PBEsol ΔSCF on HSE06 geometries run on HfO2/SiO2 on Si0.5Ge0.5(001) pseudomorphically strained to Si, O atom (bonded to 2 Si at 1.65 to 1.66 Å with an angle of 139°; 2.3 Å from the defect's centre; 0.1 Å into the Si0.5Ge0.5 from the Si0.5Ge0.5/SiO2 interface at the channel's upper face) at a Si dangling bond (backed by one Ge, one O and one Si) with added Cl (charge 0; 0.2 Å into the Si0.5Ge0.5 from the Si0.5Ge0.5/SiO2 interface at the channel's upper face) in a stack (remark: atoms' shifts narrowly missed their lab check; one small model of the interface; the alloy is an ordered stand-in) finished: core-level O 1s binding-energy shift (relative to the same atom without the defect) = 0.14 eV, initial-state part of the O 1s shift (relative to the same atom without the defect) = 0.19 eV, final-state (screening) part of the O 1s shift (relative to the same atom without the defect) = -0.05 eV
HSE06 ΔSCF on r2SCAN geometries run on amorphous In-Ga mixed oxide with a molar In-to-Ga ratio of 2:1, O atom (of those within 4 Å) whose 1s level changes most at an O vacancy holding one H (charge +1) (remark: not checked against measurements; a learned potential made the glass; without the cell's charged background, about 0.2 eV higher per unit of positive charge; some sites aren't minima in HSE06; some sites include a lasting rearrangement of the glass) finished: core-level O 1s binding-energy shift (relative to its element's mean in the defect-free film, mean over 24 sites) = 0.15 eV, core-level O 1s binding-energy shift (relative to its element's mean in the defect-free film, lowest of 24 sites) = -0.63 eV, core-level O 1s binding-energy shift (relative to its element's mean in the defect-free film, highest of 24 sites) = 0.69 eV, core-level O 1s binding-energy shift (relative to its element's mean in the defect-free film, mean over the 5 sites where it's bonded to 2 In and 1 Ga) = -0.08 eV, core-level O 1s binding-energy shift (relative to its element's mean in the defect-free film, mean over the 3 sites where it's bonded to 2 In and 2 Ga) = 0.37 eV, core-level O 1s binding-energy shift (relative to its element's mean in the defect-free film, mean over the 8 sites where it's bonded to 3 In and 1 Ga) = 0.35 eV
LAK ΔSCF on r2SCAN geometries run on amorphous In-Ga-Zn oxide (In:Ga:Zn = 1:4:1), O atom (neighbours Ga at 1.85 Å (which has 3 O), Ga at 1.89 Å (4 O), Ga at 1.90 Å (5 O); 2.15 Å from the defect) at an O vacancy holding one H (charge +1; as H on metal; the missing O was bonded to 3 Ga; nearest metals Ga at 1.7 Å, Ga at 1.9 Å, Ga at 2.4 Å, Ga at 3.6 Å and Ga at 3.8 Å) (remark: not checked against measurements; a learned potential made the glass; without the cell's charged background, about 0.2 eV higher per unit of positive charge) finished: core-level O 1s binding-energy shift (relative to its element's mean in the defect-free film) = 0.51 eV
PBEsol ΔSCF on r2SCAN geometries run on m-ZrO2, O-site C adjacent to Zr-site Ti, charge -2, on the O site with 4 Zr at 2.15 to 2.27 Å, atom: O with 2 Zr at 2.01 to 2.09 Å and 1 Ti at 2.30 Å, 2.3 Å from the defect (remark: such values missed their lab check) finished: core-level O 1s binding-energy shift (relative to the same site in the perfect crystal) = -0.86 eV, core-level O 1s binding-energy shift (relative to the mean over O's sites in the perfect crystal) = -1.08 eV
HSE06 ΔSCF on r2SCAN geometries run on ordered Hf0.5Zr0.5O2 [Pc, no. 7], Hf-site W adjacent to an O vacancy defect, polar orthorhombic phase, Hf and Zr in alternate (001) planes, charge +2, on the O site with 2 Hf at 2.13 to 2.25 Å and 2 Zr at 2.13 to 2.26 Å, atom: O with 1 W at 1.85 Å, 1 Hf at 2.27 Å and 1 Zr at 2.29 Å, 1.9 Å from the defect (remark: such values missed their lab check; the ground state's spin is unsure) finished: core-level O 1s binding-energy shift (relative to the same site in the perfect crystal) = 0.99 eV, core-level O 1s binding-energy shift (relative to the mean over O's sites in the perfect crystal) = 0.75 eV
HSE06 ΔSCF run on amorphous Al2O3 on amorphous In3GaZn2O8, O atom (bonded to 3 Al at 1.78 to 1.94 Å; 2.2 Å from the defect's centre; 5.3 Å into the amorphous Al2O3 from the other interface) at an O vacancy (charge +2; 5.2 Å into the amorphous Al2O3 from the interface) in a stack (remark: atoms' shifts narrowly missed their lab check; one small model of the interface; includes a wider rearrangement of the stack) finished: core-level O 1s binding-energy shift (relative to the mean line inside the amorphous Al2O3 without the defect) = 1.15 eV
HSE06 ΔSCF on HSE06+D3(BJ) geometries run on amorphous HfO2 on monolayer WSe2, O atom (bonded to 1 H at 0.96 Å and 2 Hf at 2.13 to 2.14 Å; 3.3 Å from the defect's centre; 1.5 Å into the amorphous HfO2 from the interface) at interstitial H (charge +1; 1.7 Å into the amorphous HfO2 from the interface) in a stack (remark: atoms' shifts narrowly missed their lab check; one small model of the interface; includes a wider rearrangement of the stack) finished: core-level O 1s binding-energy shift (relative to the mean line inside the amorphous HfO2 without the defect) = 1.83 eV
HSE06 ΔSCF on r2SCAN+rVV10 geometries run on hydroxylated (0001) surface of hexagonal La2O3 with 10.0 OH groups per nm², surface O atom (bonded to 5 La; 3.3 Å below the adsorbate-free surface's top heavy atom) beside the adsorbed product of the step O-AlCl2* + H2O → O-AlCl(OH)* + HCl (earlier: AlCl3 monomer binds at O-H and loses Cl as HCl), adsorbed at an areal density of 0.83/nm² (remark: its lab check passed, but had no case like this; one of several forms of this termination; the surface is metastable, as it has a lower form; the substrate's O line converged slowly; the product may have lower forms; a little less sure, as it converged slowly) finished: core-level O 1s binding-energy shift (relative to the substrate's own line) = -0.48 eV
LAK ΔSCF on r2SCAN geometries run on amorphous In-Ga mixed oxide with a molar In-to-Ga ratio of 1:2, O atom (neighbours Ga at 1.87 Å (which has 4 O), Ga at 1.88 Å (4 O), Ga at 1.97 Å (4 O)), defect-free quenched configuration #8 (remark: not checked against measurements; a learned potential made the glass) finished: core-level O 1s binding-energy shift (relative to its element's mean in the defect-free film) = 1.01 eV
LAK ΔSCF on r2SCAN geometries run on amorphous In-Ga-Zn oxide (In:Ga:Zn = 1:3:2), O atom (neighbours Ga at 1.87 Å (which has 4 O), In at 2.14 Å (4 O), In at 2.15 Å (5 O); 3.89 Å from the defect) at interstitial H (charge -1; as H on metal; nearest metals In at 1.8 Å, In at 2.3 Å, Ga at 2.4 Å, Ga at 2.7 Å and Ga at 3.1 Å) (remark: not checked against measurements; a learned potential made the glass; usually not the lowest form at this charge; includes a lasting rearrangement of the glass; without the cell's charged background, about 0.2 eV higher per unit of positive charge) finished: core-level O 1s binding-energy shift (relative to its element's mean in the defect-free film) = -0.02 eV
PBEsol ΔSCF on HSE06 geometries run on amorphous Al2O3 on an amorphous InGaZn4O7 substrate, O atom (bonded to 2 Al at 1.78 to 1.81 Å and 1 Zn at 2.20 Å; 4.1 Å from the defect's centre; 0.6 Å into the amorphous Al2O3 from the interface) at an O vacancy with 2 N in place of 2 O beside it (charge +3; spin moment 1 μB; 1.3 Å into the amorphous Al2O3 from the interface) in a stack (remark: atoms' shifts narrowly missed their lab check; one small model of the interface; the mean of any spin-split line; includes a wider rearrangement of the stack; atoms move off their sites) finished: core-level O 1s binding-energy shift (relative to the mean line inside the amorphous Al2O3 without the defect) = 0.34 eV
PBEsol ΔSCF on HSE06 geometries run on As-terminated In0.5Ga0.5As(001) capped with Al2O3, added O atom (bonded to 1 As at 1.79 Å and 1 In at 2.08 Å with an angle of 125°; 1.5 Å into the In0.5Ga0.5As from the interface) at an As dangling bond (backed by one As, one Ga and one In) with O in place of the As (charge 0; 1.5 Å into the In0.5Ga0.5As from the interface) in a stack (remark: atoms' shifts narrowly missed their lab check; one small model of the interface; the alloy is an ordered stand-in; includes this model's interface dipole) finished: core-level O 1s binding-energy shift (relative to the mean line inside the amorphous Al2O3 without the defect) = -2.85 eV, initial-state part of the O 1s shift (relative to the mean line inside the amorphous Al2O3 without the defect) = -1.01 eV, final-state (screening) part of the O 1s shift (relative to the mean line inside the amorphous Al2O3 without the defect) = -1.84 eV